Q: What does HISS give for Co$_{2}$N (dicobalt nitride) in #58 (shear strain of +3.6% between the [010] and [100] directions) (remark: doubtful: it relaxed to a cell whose proportions differ from the given one's by over 8%; without LO-TO splitting)?
A: The top optical phonon is 666 cm⁻¹.

Task: estimate the DFT (r2SCAN) result for CuCdGaS$_{3}$ in #8 (biaxial ε$_{∥}$ = -3%, (001) plane) (remark: without LO-TO splitting).
Answer: top optical phonon 379 cm⁻¹